Calculations on the B-on-Si defect in atomic layer 3 (site 4, next to 4 Si atoms) of the Si/amorphous Ti0.50Si0.50 junction, sample 14 with r2SCAN (VASP, relaxed, force limit: 0.01, k points: 4) yield a ΔE_seg (bulk reference) of -0.509 eV, an electron barrier height shift of 0.299 eV and a volume increase due to the dopant of -10.1 Å3.